HSE06@PBE run on Mg2ZnCl6 (space group C2/m), -1% biaxial strain in the (001) plane finished: calculated Eg^dir = 6.319 eV
PBE0 run on rutile MgF2 (space group P42/mnm) finished: calculated Eg^dir = 9.906 eV [experiment: band gap = 12.0 eV]